Computed values

- ZB InP, substitutional oxygen on the phosphorus site, charge 0, spin 1/2, about Td symmetry, nucleus: P with 4 In at 2.55 to 2.58 Å, 4.09 Å from the atom with the most spin, mean of 12 alike: DD-PBE0 on HSE06 geometries net unpaired spin inside the atomic Voronoi polyhedron 0.022 electrons
- N2OSi2 (space group Cmc21), substitutional zinc on the silicon site, charge -1, spin 1/2, about C1 symmetry, nucleus: Si with 1 O at 1.62 Å and 3 N at 1.71 to 1.73 Å, 1.73 Å from the atom with the most spin, the lower in isotropic coupling's size of 2 such: HSE06 net unpaired spin inside the atomic Voronoi polyhedron 0.005 electrons, s-orbital spin population in the atom's PAW sphere -0.003 electrons, p-projected spin magnetization within the atom's PAW sphere -0.007 electrons, integrated d spin density inside the atomic PAW sphere 0.007 electrons